We ran r²SCAN on LaMg4Zn2 (Cmmm) and found that its shear modulus is 18 GPa and its Young's modulus is 48 GPa.
When CsY3O5 (Pnma) is calculated with HSE, the volume is 17.6 Å³ per atom.
When SiP2O7 (P63/m) is calculated with HSE, the calculated least direct gap is 8.27 eV.
When UFe2Si2 (I4/mmm) is calculated with r²SCAN, the formation energy is -0.42 eV per atom.
When Sc2N (R-3m) is calculated with rev-vdW-DF2, the density is 3.66 g/cm³, the energy above competing phases is 33 meV/atom and the states at Fermi level is 0.73 per eV per atom.
When SrIr2Sn2 (P4/nmm) is calculated with LDA, the shear modulus is 34 GPa and the Young's modulus is 93 GPa.
When SnVO4 (I41md) is calculated with r2SCAN+U, the bulk modulus is 229 GPa.
When SrTiN2 (P4/nmm) is calculated with r²SCAN, the bulk modulus is 131 GPa.